Computed values

We ran r2SCAN+rVV10 on r2SCAN geometries on the recoil ejection of HCl from the surface of rearranged form of bare monoclinic HfO2(001), then modified (added HCl: 8.5 per nm²) (HCl kicked as a whole along the outward surface normal, no covalent bonds to the surface, Cl outermost, 1.06 nm² cell, 0 K) (remark: not checked against measurements) and found that its unrelaxed binding energy of HCl (cost of removal as a neutral unit, all atoms fixed) is 0.24 eV. When the recoil ejection of Br from the surface of HBr-dosed clean amorphous InGaZnO4, 3.4 HBr/nm² (outermost Br atom with 1 Br-In bond to the surface, recoil along the outward surface normal, 1.16 nm² cell, 0 K) is calculated with r2SCAN (remark: not checked against measurements; a learned potential made the glass), the neutral Br removal energy at frozen geometry is 3.78 eV. We ran HSE06 on r2SCAN geometries on the recoil ejection of Si from the surface of Si(111), with one F on each top Si atom (kick along the outward normal to the Si atom, which has 4 Si-Si bonds to the surface and lies 2.36 Å below the highest atom, 1.15 nm² cell at 0 K) (remark: the same calculation in r2SCAN missed its lab check on differences between elements' cohesive energies) and found that its neutral Si removal energy at frozen geometry is 9.32 eV. When the recoil ejection of H from the surface of clean Ge(100)-p(2×2) buckled-dimer surface after addition of 4.7 HF per nm² (H coordinated to 1 Ge of the surface, topmost atom 0.16 Å higher, H kicked straight out along the normal, lateral cell area 1.28 nm², 0 K) is calculated with r2SCAN+rVV10 on r2SCAN geometries (remark: the same calculation in r2SCAN missed its lab check on differences between elements' cohesive energies), the neutral H removal energy at frozen geometry is 3.30 eV. We ran r2SCAN on the recoil ejection of H from the surface of free-OH-terminated a-SiO2, reconstructed, then dosed with HCl at 2.8 nm⁻² (kick along the outward normal to the H atom and not to its ligands, which has 1 H-Cl bond to the surface or its ligands and lies 0.90 Å below the highest atom, 1.45 nm² cell at 0 K) (remark: not checked against measurements; a learned potential made the glass) and found that its neutral H removal energy at frozen geometry is 4.66 eV.